ωB97X-D3(BJ) predicts that gaseous TeBr(NH2)⁺ (doublet, cation of: amidobromotellurium) has a Te-Br distance of 2.390 Å, a Te-N distance of 1.926 Å and a Br-Te-N angle of 97 degrees.